Simulation summary

| Compound | Case | Theory | Remark | Bond length Mo-H [Å] | Shortest bond length Mo-Mo [Å] | Longest bond length Mo-Mo [Å] |
|---|---|---|---|---|---|---|
| pristine Mo(110) | surface Mo atom (bonded to H and 10 Mo; level with the adsorbate-free surface's top heavy atom; one of 2 alike) beside the adsorbed product of the step N2H4 → NHNH2* + H* (N2H4 dissociates at a bond to H), coverage 0.89 per nm² | r2SCAN+rVV10 | the product may have lower forms | 2.03 | 2.64 | 3.14 |